At the DFT-PBEsol level, monoclinic MgZnCd5O7 in #8 shows a G_VRH of 21.72 GPa, an E_VRH of 61.16 GPa, a maximum phonon frequency at Γ (simulation cell) of 536.3 cm-1, an energy relative to the composition-weighted average of MgZn6O7 and MgCd6O7 in their Imm2 forms of 4.179 meV atom⁻¹, a VRH Poisson's ratio of 0.408 and a polycrystalline longitudinal elastic wave velocity vl of 4.768 km s⁻¹.